Simulation summary

Task: estimate the DFT-r2SCAN result for rhombohedral N₆ScTa₃ [R3̄, no. 148].
Answer: formation energy -1.40 eV per atom

Q: What does DFT-r2SCAN give for hexagonal HNiPSc [P6̄m2, no. 187]?
A: The formation energy is -1.00 eV per atom.